First-principles data

| Crystal | Case | Theory | Remark | Result |
|---|---|---|---|---|
| an interstitial O2 molecule in amorphous In-Ga oxide (In:Ga = 1:5) | at a site beside a void where it rests at charge 0 as a triplet O2 molecule, with O bonded to In at 2.55 Å, and O bonded to no metal, Fermi level at the conduction band minimum, against O2 gas | HISS | a learned potential made the glass; not checked against measurements, and a related check on crystals missed; without dispersion; one site in one model; includes a lasting rearrangement of the glass | formation energy of the defect in the 0 charge state 1.38 eV |
| HCO* on Ru(10$\bar{1}$5) with C5H5 preadsorbed at 1.8 nm⁻² | simulation cell of 1.69 nm² in the surface plane | optB88-vdW//rev-vdW-DF2 | the same calculation in rev-vdW-DF2 missed its lab check on clean surfaces | formation energy w.r.t. CH$_{4}$(g) + H$_{2}$O(g) + H$_{2}$(g) 0.78 eV |
| an O vacancy near the interface of HfO2/SiO2 on Si(001) | 2.8 Å into the amorphous HfO2 from interface 3, the second interface of SiO2 with HfO2, at a site bonded to 4 Hf, Fermi level at the VBM of Si, against O2 molecules | DFT-HSE06 | one site in one model; the defect moves or rebonds away from this site; a lower structure may be missing; not checked against measurements | formation energy, charge state +2 4.75 eV |
| interstitial oxygen in amorphous indium gallium oxide (In:Ga = 3:1) | at a site where it rests at charge 0 as a peroxide ion, with O bonded to In at 2.16 Å, In at 2.25 Å, In at 2.45 Å, and O bonded to Ga at 2.01 Å, In at 2.10 Å, Fermi level at the conduction band minimum, against ½O2 | DD-PBE0 | a learned potential made the glass; not checked against measurements, and a related check on crystals missed; one site in one model | formation energy of the defect in the -2 charge state -1.10 eV |
| near-interface V_N in a SiO$_{2}$/Si$_{3}$N$_{4}$ stack | distance to interface 1 = 1.1 Å, in a-SiO$_{2}$, Si coordination number 3, E$_{F}$ − E$_{VBM}$(a-Si$_{3}$N$_{4}$) = 0, μ from the N$_{2}$ molecule | HISS | one site in one model; the defect moves or rebonds away from this site; its rebonding leaves an atom further out short of a bond; not converged with the cell's size; not checked against measurements | formation energy, charge state 0 2.88 eV |
| Al(CH$_{3}$CH(CH$_{2}$)CH$_{3}$)3Br on an Al-terminated D0₂₃-ZrAl$_{3}$(110) slab | - | RPBE//rev-vdW-DF2 | the same calculation in rev-vdW-DF2 missed its lab check | formation energy relative to Al(s), HBr(g), CH$_{4}$(g) and H$_{2}$(g) 8.49 eV |
| SiH$_{3}$SiHSiH$_{3}$ on Si-terminated NbSi$_{2}$(10$\bar{1}$2) with 7.8 preadsorbed CH$_{3}$ per nm² | simulation cell of 1.53 nm² in the surface plane | optB88-vdW//rev-vdW-DF2 | the same calculation in rev-vdW-DF2 missed its lab check on clean surfaces; the surface itself rearranges; the layer rearranges into a higher form than its reference, and a lower one may exist; an adsorbed state may be short-lived; may include a further rebuilding of the surface | formation energy (reference species: SiH$_{4}$(g), H$_{2}$(g)) 0.80 eV; change in adsorption energy relative to the clean surface (positive = weaker binding) 2.05 eV |
| interstitial hydrogen in amorphous indium scandium oxide (In:Sc = 5:1) | averaged over 7 sites with 2 In around the site, E$_{F}$ at the CBM, relative to ½H$_{2}$ | DFT-HSE06 | a learned potential made the glass; not checked against measurements | DFE in charge state -1 (hydride only in charge state -1) 1.32 eV |
| an O vacancy near the interface of amorphous HfO2 on amorphous Al2O3 | 3.0 Å into the amorphous Al2O3 from interface 1, at a site bonded to 3 Al, Fermi level at the VBM of amorphous HfO2, against O2 molecules | DFT-HSE06 | one site in one model; a lower structure may be missing; not checked against measurements | formation energy, charge state +2 -2.36 eV |
| H interstitial near the amorphous Al$_{2}$O$_{3}$/monolayer WSe$_{2}$ interface | 4.8 Å into the amorphous Al2O3 from interface 1, bonded to 1 O at charge +1, bonded to 2 Al at charge -1, Fermi level at the VBM of monolayer WSe2, against H2 molecules | r2SCAN+rVV10 | one site in one model; includes a wider rearrangement of the stack; its depth differs with its charge; not checked against measurements | formation energy, charge state -1 2.11 eV |
| SiH2CH3 adsorbed on Si-terminated MnP-type RhSi(011) (axes b < a < c) precovered with 4.4 CH2CHCH2 per nm² | simulation cell of 1.58 nm² in the surface plane | r2SCAN+rVV10//rev-vdW-DF2 | the same calculation in rev-vdW-DF2 missed its lab check on clean surfaces | formation energy w.r.t. CH$_{4}$(g) + SiH$_{4}$(g) + H$_{2}$(g) -0.23 eV; change in adsorption energy relative to the clean surface (positive = weaker binding) 0.91 eV |
| interstitial O near the interface of amorphous ZrO2 on amorphous Al2O3 | 1.5 Å into the amorphous Al2O3 from interface 1, bonded to 1 Al + 3 Zr at charge +2, bonded to 3 Al + 1 Zr at charge -2, Fermi level at the VBM of amorphous ZrO2, against O2 molecules | DFT-HSE06 | one site in one model; not checked against measurements | formation energy, charge state 0 0.48 eV |
| O_i point defect near the interface of a-SiO$_{2}$ on a-InGaZnO$_{4}$ | 4.7 Å into the amorphous InGaZnO4 from interface 1, bonded to 1 In + 1 O + 1 Zn at charge +2, bonded to 1 Ga + 1 In + 1 Zn at charge -2, Fermi level at the VBM of amorphous InGaZnO4, against O2 molecules | HISS | one site in one model; not converged with the cell's size; not checked against measurements | formation energy, charge state +2 -2.38 eV; formation energy, charge state -1 4.21 eV; formation energy, charge state -2 6.00 eV |
| Sc on Al's site near the interface of amorphous Al2O3 on amorphous InGaZnO4 | 0.5 Å into the amorphous Al2O3 from interface 2, at a site bonded to 4 O, Fermi level at the VBM of amorphous InGaZnO4, against hcp Sc and fcc Al | HISS | one site in one model; a hybrid's energy for a metal is a doubtful reference; not checked against measurements | formation energy, charge state 0 -0.43 eV |
| V_O near the Al$_{2}$O$_{3}$/In$_{0.5}$Ga$_{0.5}$As(001) interface (As-terminated In$_{0.5}$Ga$_{0.5}$As) | 1.8 Å into the amorphous Al2O3 from interface 1, the upper As-terminated (001) face of In0.5Ga0.5As against Al2O3, at a site bonded to 4 Al, Fermi level at the VBM of In0.5Ga0.5As, against O2 molecules | HISS | one site in one model; not checked against measurements | formation energy, charge state 0 6.61 eV; formation energy, charge state -1 8.07 eV; formation energy, charge state -2 9.14 eV |
| Al(CH$_{3}$CH(CH$_{2}$)CH$_{3}$)(CH$_{2}$CHCH$_{2}$) adsorbate on Ni$_{2}$Al$_{3}$(10$\bar{1}$1) with Al termination | - | rev-vdW-DF2 | this method missed its lab check | energy of formation from Al(s), CH$_{4}$(g) and H$_{2}$(g) 3.95 eV |